Calculated properties

rev-vdW-DF2 predicts that NO on clean Pd(111) (coverage 0.95 per nm², intact) has a shortest bond length between an N atom of the adsorbate and an Pd atom of the surface of 2.02 Å.